- CaWO4 (C2/c), V substituting for W, 1 in 4: DFT (PBEsol) ΔE_sub 1.77 eV
- Ba3IrC3N3(0001) surface (P63/m), 5.7 Å thin film: PET-MAD-S 1.6 (machine-learned potential) surface energy σ 0.47 J/m2
- stannite Cu2ZnSnSe4, rhodium incorporated on the copper sublattice, with 10% rhodium: DFT (PBEsol) (remark: doubtful: the moment doesn't fit the electron count, so bands are partly filled on this k-mesh) total spin moment ms of the cell 1.26 μ_B, maximum local spin moment 0.548 μ_B
- CoPd5(1 0 0) surface (Cmmm), 5.7 Å thin film: HSE03 (remark: doubtful: it includes the strain energy of another functional's geometry) surface energy σ 1.54 J/m2
- InBi3Te4(1 0 0) surface (I4/mmm), 9.6 Å thin film: DFT (PBEsol) density of states N(E) averaged over approximately EF ± 0.2 eV 0.467 states/eV per atom
- Ti2Sn2SSe7 (P3m1), neutral sulfur-on-selenium antisite defect (site 7 of 7), cell size N_atoms = 36: r2SCAN+D3(BJ) average displacement of first-nearest-neighbor atoms away from the defect site -0.059 Å, max. displacement of host atoms 0.059 Å
- Mg2Cd3Se2Te3 (I-4m2), sodium incorporated on the magnesium sublattice, site fraction 1/6: HSE06 hybrid DFT calculated maximum gap around the Fermi energy 1.700 eV, calculated electronic gap between occupied and empty levels 0.000 eV
- NaLiBa2H6 (P4/mmm), neutral sodium vacancy, 40-atom supercell, elemental reference states: DFT-LDA (remark: doubtful: it includes the strain energy of another functional's geometry) defect formation enthalpy ΔHf 2.92 eV
- Cd2Zn2S3Se (R3m), gold incorporated on the cadmium sublattice (site 1 of 4), site fraction 1/12: HSE06 hybrid DFT calculated maximum gap around the Fermi energy 1.491 eV, calculated electronic gap between occupied and empty levels 0.000 eV
- Nb2CSe2 (R-3m), 2D sheet, number of layers: 3: HSE06+D3(BJ) (remark: doubtful: the differences between the cells may be largely numerical noise or rounding) WF 5.14 eV
- shandite Co3Sn2S2, neutral tin vacancy (6-fold site), cell size N_atoms = 28: r2SCAN meta-GGA density of states N(E) averaged over approximately EF ± 0.4 eV 0.430 states/eV per atom, spin polarization near EF 4.66 %, total spin moment ms of the cell 0.198 μ_B, maximum local spin moment 0.131 μ_B
- L12 ZrPt3 (Pm-3m), (111) surface, 9.2 Å film: optB86b-vdW WF 5.25 eV
- SrCuGe (I41md), (110) surface, 4.6 Å film: r2SCAN meta-GGA surface energy σ 0.85 J/m2
- KTlCl4(0 0 1) surface (I41/a), 11.3 Å thin film: HSE06 hybrid DFT calculated lowest direct band-gap energy E_dir 4.056 eV
- La5CS4, (110)-oriented slab, ~13 Å thick ({210} of the parent cubic lattice), outermost La replaced by Ce: DFT (PBEsol) density of states N(E) averaged over approximately EF ± 0.2 eV 1.240 states/eV per atom, spin polarization near EF 63.16 %, maximum local spin moment 0.727 μ_B
- rhombohedral Al4C3, bismuth incorporated on the aluminum sublattice (site 1 of 2), site fraction 1/28: DFT-LDA (remark: doubtful: it includes the strain energy of another functional's geometry) ΔE_sub 6.77 eV
- Zr5Ru4Cu(1 1 0) surface (P4/mmm), 4.6 Å thin film: DFT (PBEsol) density of states N(E) averaged over approximately EF ± 0.2 eV 0.811 states/eV per atom
- Sr2Pd2In3(0 0 1) surface (C2/m), 20.9 Å thin film: HSE06 hybrid DFT density of states N(E) averaged over approximately EF ± 0.2 eV 0.412 states/eV per atom
- Hf3Ni2Si4 (C2/m): DFT (PBEsol) density of states N(E) averaged over approximately EF ± 0.4 eV 0.362 states/eV per atom
- NiAu2Sb6 (P-31m), neutral antimony self-interstitial, cell size N_atoms = 27: HSE06 hybrid DFT density of states N(E) averaged over approximately EF ± 0.4 eV 0.422 states/eV per atom
- TiRh3(10-11) surface (P63/mmc), 9.5 Å thin film: SevenNet-0 (machine-learned potential) surface energy σ 2.23 J/m2
- Zr3TiWSi3 (P-6c2), hafnium incorporated on the zirconium sublattice, site fraction 1/12: r2SCAN+SOC density of states N(E) averaged over approximately EF ± 0.4 eV 0.548 states/eV per atom
- La4Zn2O(0 0 1) surface (I4/mmm), 14.6 Å thin film: HSE12 calculated electronic band gap 0.00 eV
- Pd3Au3Cu2(1 0 0) surface (Immm), 9.8 Å thin film: vdW-DF3-opt2 density of states N(E) averaged over approximately EF ± 0.2 eV 0.507 states/eV per atom
- InGa2Al3As6 (R3), silicon incorporated on the arsenic sublattice (site 2 of 4), site fraction 1/24: HSE06 hybrid DFT calculated maximum gap around the Fermi energy 1.486 eV, calculated electronic gap between occupied and empty levels 0.000 eV
- Hf3Ni2Ge3 (Cmcm): HSE06 hybrid DFT density of states N(E) averaged over approximately EF ± 0.4 eV 0.369 states/eV per atom, Voigt–Reuss–Hill shear modulus 89.30 GPa, Young's modulus (Voigt–Reuss–Hill average) 227.1 GPa, ν (Hill average) 0.272
- NiAgCu2(1 0 0) surface (I4/mmm), 5.6 Å thin film: HISS (remark: doubtful: the k-mesh, or the interpolation on it, may be too coarse) WF 4.28 eV
- Mo4AlS8(0 0 1) surface (I-4m2), 9.7 Å thin film: r2SCAN+D3(BJ) maximum local spin moment 0.224 μ_B
- Au2CuZn4 (R-3m), (0001) surface, 13.6 Å film: r2SCAN+SOC density of states N(E) averaged over approximately EF ± 0.2 eV 0.260 states/eV per atom
- SrCo2Sb2(1 0 1) surface (I4/mmm), 4.0 Å thin film: HISS (remark: doubtful) magnetization M 0.80 μB/atom
- Nb3S4 (P63/m), platinum incorporated on the niobium sublattice, site fraction 1/12: GFN1-xTB (tight binding) density of states N(E) averaged over approximately EF ± 0.4 eV 0.969 states/eV per atom
- AuInSb (F-43m), silicon incorporated on the antimony sublattice, site fraction 1/8: r2SCAN meta-GGA (remark: doubtful) density of states N(E) averaged over approximately EF ± 0.4 eV 0.470 states/eV per atom